{"compound": "Na₄NiO₄", "space_group": "C2/m", "method": "SCAN+rVV10", "net spin moment [μB/atom]": 0.2}
{"compound": "AlAsGa₄Sb₄", "space_group": "Imm2", "method": "PBEsol", "enthalpy of formation [eV per atom]": -0.1}
{"compound": "InRh₃Zn₂", "space_group": "P4/mmm", "method": "r²SCAN", "atomic volume [Å3/atom]": 14}
{"compound": "Fe₈Pt", "space_group": "I4/mmm", "system": "FM", "method": "r²SCAN", "net spin moment [μB/atom]": 2.5}
{"compound": "Co₂Ni₃Pt₄", "space_group": "C2/m", "method": "BEEF-vdW", "remark": "doubtful: it includes the strain energy of another functional's geometry", "enthalpy of formation [eV per atom]": 0.0}
{"compound": "La₂MgO₆Sn", "space_group": "R3̄", "method": "r²SCAN", "calculated energy band gap [eV]": 5.0}
{"compound": "CdGaGd", "space_group": "P6₃/mmc", "method": "r²SCAN", "enthalpy of formation [eV per atom]": -0.5}
{"compound": "Cr2B", "space_group": "I4/mcm", "system": "+2% uniaxial strain along [001]", "method": "PBEsol", "reflectance R at λ = 589 nm [%]": 59.59, "n(589 nm)": 3.693, "n(193 nm)": 1.268, "k (193 nm)": 2.370}
{"compound": "NaSrZrBiO6", "space_group": "F-43m", "method": "PBEsol", "atomic volume [Å3/atom]": 14}
{"compound": "Al₃Ga₂Hg₃Pd", "space_group": "P6̄2m", "method": "HSE06", "remark": "without LO-TO splitting", "ω_max(Γ) [cm^-1]": 249}
{"compound": "RhZr₈", "space_group": "I4/mmm", "method": "r2SCAN+D3(BJ)", "remark": "doubtful", "average DOS within approximately ±0.2 eV of the Fermi level [states/eV per atom]": 1.304}
{"compound": "CuNiO₃SeSr₂", "space_group": "P4/nmm", "method": "PBEsol", "atomic volume [Å3/atom]": 15}